DFT results

1. glassy Ge25Se25Te50: r²SCAN with HSE06's shift (remark: a learned potential made the glass; this method failed a lab check: Tauc gap, between like materials) calculated Tauc gap energy ET 0.865 eV
2. glassy Se58Ge32Ga10: r²SCAN with HSE06's shift (remark: a learned potential made the glass; this method failed a lab check: Tauc gap, between like materials) calculated Tauc gap energy ET 1.30 eV
3. glassy TiO2-doped HfO2 (24 mol% TiO2): r²SCAN with HSE06's shift (remark: a learned potential made the glass) calculated Tauc gap energy ET 4.33 eV, index of refraction (n) for 633 nm light 2.163
4. glassy Sc2O3-Al2O3-La2O3 (33 mol% Al2O3 and 21 mol% La2O3, balance Sc2O3): r²SCAN with HSE06's shift (remark: a learned potential made the glass) calculated Tauc gap energy ET 5.60 eV, index of refraction (n) for 633 nm light 1.972
5. glassy ZrO2-TiO2-BaO (molar ratio 50:35:15): r²SCAN with HSE06's shift (remark: a learned potential made the glass) calculated Tauc gap energy ET 4.39 eV, index of refraction (n) for 633 nm light 2.149
6. glassy SiO2-Na2O-MgO (molar ratio 67.8:17:15.2): r²SCAN with HSE06's shift (remark: a learned potential made the glass) calculated Tauc gap energy ET 5.81 eV, index of refraction (n) for 633 nm light 1.490
7. glassy Ta2O5-BaO-Ga2O3-GeO2 (molar ratio 39.7:29:13:18.3): r²SCAN with HSE06's shift (remark: a learned potential made the glass) calculated Tauc gap energy ET 4.91 eV, index of refraction (n) for 633 nm light 1.936
8. glassy Hf0.57Al0.26Zr0.17O1.16N0.47: r²SCAN with HSE06's shift (remark: a learned potential made the glass) calculated Tauc gap energy ET 3.70 eV, index of refraction (n) for 633 nm light 2.250